First-principles data

[r²SCAN] Mn1 Pt5 Sb1 (#123): plasma frequency = 4.91 eV, rms Fermi velocity = 6.11 ×10⁵ m/s, resistivity times mean free path = 14.1 ×10⁻¹⁶ Ω m², spin polarisation of current = 43 %
[r2SCAN+rVV10] Be1 Mn1 Rb2 S4 (#70): electron density of states mass = 6.6 m_e, effective density of conduction states at 300 K = 4.3e+20 per cm³, distance to the next conduction band of its spin = 0.00 eV, hole mass = 4.5 m_e, hole density of states mass = 5.6 m_e, effective density of valence states at 300 K = 3.3e+20 per cm³
[r²SCAN] Cu2 Ir1 Ni6 (#12): nearest neighbours (Ni–Cu) = 2.38 Å, nearest neighbours (Ir–Ir) = 2.51 Å
[r2SCAN+rVV10] Ag1 Ba1 La1 Te3 (#11): electron mass (along b) = 0.31 m_e, electron mass (at 2° from a) = 0.40 m_e, electron mass (at 2° from the normal to the ab plane) = 9.1 m_e
[r2SCAN+rVV10 shifted to the HSE06 gap] CsPdCl3 (Pm-3m): refractive index at long wavelengths = 2.99, electronic permittivity = 8.95, refractive index at 589 nm = 6.99, onset of direct absorption at 1 per μm = 2.17 eV, theoretical onset above band gap = 0.78 eV, onset of direct absorption at 10 per μm = 2.17 eV
[r2SCAN+U] Cu1 La2 O6 Pt1 (#14): energy of formation = -2.35 eV per atom
[r2SCAN+rVV10] Hf1 Pb1 Se4 Tl2 (#15): nearest neighbours (Hf–Se) = 2.65 Å, nearest neighbours (Pb–Se) = 3.04 Å, nearest neighbours (Tl–Se) = 3.15 Å
[r²SCAN] HfRuPtGa (I-4m2): elastic constant (C11) = 281 GPa, elastic constant (C12) = 184 GPa, elastic constant (C13) = 165 GPa, elastic constant (C33) = 311 GPa, elastic constant (C44) = 92.2 GPa, elastic constant (C66) = 147 GPa
[r²SCAN] Cu1 Pu1 S4 Zr1 (#74): field gradient Vzz (Cu) = -0.60 ×10²¹ V/m², field gradient's asymmetry (Cu) = 0.98, quadrupole coupling size (Cu) = 3.20 MHz, highest NQR line (Cu) = 1.84 MHz, field gradient Vzz (Zr) = -3.87 ×10²¹ V/m², field gradient's asymmetry (Zr) = 0.73
[r²SCAN] Ca4AlGe3 (Pmm2): shear modulus = 36.8 GPa, Young's modulus = 88.0 GPa, Poisson ratio = 0.20, density = 3.30 g/cm³, hydrostatic bulk modulus = 48.3 GPa, universal anisotropy index = 0.10
[r²SCAN] TmPtSb (F-43m) (remark: 4f levels left out): theoretical least direct gap = 0.29 eV, theoretical band gap with spin-orbit coupling = 0.06 eV, theoretical least direct gap with spin-orbit coupling = 0.06 eV
[r²SCAN] Nb3 Ru1 (#63), Ru-99 Mossbauer data: isomer shift against Ru metal (Ru) = 0.06 mm/s, quadrupole coupling (Ru) = -0.33 mm/s, field gradient Vzz (Ru) = -4.21 ×10²¹ V/m², field gradient's asymmetry (Ru) = 0.02
[r²SCAN] Cs2 O8 P2 Th1 (#141): electrons per atom (filled shells, Cs 5p) = 5.9, band centre from the valence band top (filled shells, Cs 5p) = -6.39 eV, electrons per atom (filled shells, Th 6d) = 1.4, band centre from the valence band top (filled shells, Th 6d) = -3.46 eV, electrons per atom (filled shells, Th 5f) = 0.6, band centre from the valence band top (filled shells, Th 5f) = -2.17 eV
[HSE] Ba1 O6 Ru1 V1 (#149): theoretical band gap = 2.27 eV
[r2SCAN+rVV10] RaLaBr4 (C2/c): reflectance (450 nm) = 13 %, reflectance (550 nm) = 14 %, reflectance (633 nm) = 20 %, reflectance (650 nm) = 20 %
[r2SCAN+U+rVV10] B3 F12 Fe1 (#176): elastic constant (C11) = 23.4 GPa, elastic constant (C12) = 11.8 GPa, elastic constant (C13) = 27.4 GPa, elastic constant (C33) = 162 GPa, elastic constant (C44) = 26.6 GPa